First-principles data

Compound, Functional, Remark, Result
Pnma PtSi(100) on a R-3 Te4O9(0001) substrate, r²SCAN+rVV10, -, shortest interatomic distance across the interface 1.62 angstrom; interface dipole potential 0.142 eV
Pd(111) on HfO2(001) (tetragonal zirconia structure), r²SCAN+rVV10 with HSE06 band edges, -, n-type barrier height 2.44 eV
Fm-3m Pd(100) on a Fm-3m SrO(100) substrate, r²SCAN+rVV10, this method failed a lab check: work of separation, interfacial work of separation 1.15 J m⁻²
Fm-3m Ag(100) on an I-42d ZnSnSb2(100) substrate, r²SCAN+rVV10, -, shortest interatomic distance across the interface 2.62 angstrom; interface dipole potential -0.173 eV
"Fm-3m Pt(100) on I4/mmm Y2BiO2(001), fit 2", r²SCAN+rVV10, -, interfacial work of separation 4.31 J m⁻²; shortest interatomic distance across the interface 3.08 angstrom; contact potential difference V_CPD 1.77 eV
Au on AlAs(001), r²SCAN, -, specific interface energy γi 0.390 J m⁻²
I-43d Cu15Si4(100) on a Cmcm SnSe(010) substrate, r²SCAN+rVV10, this method failed a lab check: work of separation, interfacial work of separation 0.954 J m⁻²
Fm-3m SrO(100) on a C2/c SrGeO3(11-1) substrate, r²SCAN+rVV10, -, interfacial work of separation 0.633 J m⁻²; shortest interatomic distance across the interface 1.79 angstrom; interface dipole potential -1.88 eV